According to r2SCAN+rVV10, Pm-3n Nb3Te(100) on P63mc GaN(11-20) (remark: this method failed a lab check: work of separation) has a work of interfacial separation of 2.95 J/m².
According to r2SCAN+rVV10, the barium ditelluride (101)/sodium bromide (110) interface has a work of interfacial separation of 0.55 J/m², a shortest interfacial contact distance of 3.04 angstrom and an interfacial dipole energy of -0.10 eV.